Simulation summary

BEEF-vdW run on Cd2ZnS2Te (Cm), (010) surface, 4.1 Å film finished: electron affinity χ = 3.81 eV
HSE03 run on CaLaCuTe3 (P21/m), (010) surface, 8.6 Å film finished: VBM depth below vacuum = 5.08 eV
SG4 run on palladium aluminum antimonide (Pd8Al2Sb) (C2/m, no. 12) finished: electronic density of states near the Fermi level (within about 0.4 eV) = 0.423 states/eV per atom
OFR2 run on CdHgSTe (P3m1, no. 156), neutral Cd antisite on the Te site (site 3 of 3), 36-atom cell, chemical potentials of the pure elements (remark: doubtful: it includes the strain energy of another functional's geometry) finished: formation enthalpy = 2.21 eV
PBEsol run on iridium(IV) fluoride(010) slab (Fdd2, no. 43), d_slab = 16.7 Å finished: electronic density of states near the Fermi level (within about 0.2 eV) = 0.486 states/eV per atom, electron spin polarization in an energy window around E_F = -92.56 %, largest atomic spin magnetic moment = 1.323 Bohr magnetons
LMBJ run on Sr3CaF8 (I4/mmm), neutral F interstitial, 48-atom cell finished: net spin magnetization integrated over the cell = 1 Bohr magnetons, largest atomic spin magnetic moment = 0.859 Bohr magnetons
SevenNet-0 (machine-learned potential) run on Ti-Pd-Bi compound TiPd6Bi (P4/mmm, no. 123), neutral Ti antisite on the Bi site, 32-atom cell, chemical potentials of the pure elements finished: formation enthalpy = -0.95 eV
PBEsol run on pyrite PdN2 (Pa-3) finished: V/N = 9.5 A^3/atom
PBEsol run on MnFeRh4Al2 (P4/mmm) finished: electronic density of states near the Fermi level (within about 0.4 eV) = 0.535 states/eV per atom, electron spin polarization in an energy window around E_F = -21.01 %, largest atomic spin magnetic moment = 3.628 Bohr magnetons
LDA run on YNiCuSi2 (I-4m2), (100) surface, 9.8 Å film finished: electronic density of states near the Fermi level (within about 0.2 eV) = 0.592 states/eV per atom
MACE-MPA-0 (machine-learned potential) run on WCo2Al (P4/mmm) (remark: without LO-TO splitting) finished: top zone-centre optical mode = 319 cm-1
PBEsol run on AuSn5P4 (I4/mmm), (100) surface, 7.8 Å film (remark: doubtful) finished: electronic density of states near the Fermi level (within about 0.2 eV) = 0.396 states/eV per atom
revM06 run on lead tin sulfide (Pb5Sn3S8) (Pmm2, no. 25) finished: computed E_g = 1.65 eV
PBEsol run on SnSi3C2Ge2 (P3m1, no. 156), neutral Ge vacancy defect (site 2 of 2), 32 atoms/cell finished: electronic density of states near the Fermi level (within about 0.4 eV) = 0.171 states/eV per atom
r2SCAN run on In4Ga3P7 (R3m), Si substituting for P (site 7 of 7), 1 in 21 finished: substitution energy = 1.93 eV
PET-OMAD-S (machine-learned potential) run on zirconium palladium indium antimonide (Zr2Pd2InSb) (I-42d, no. 122) finished: V/N = 20.9 A^3/atom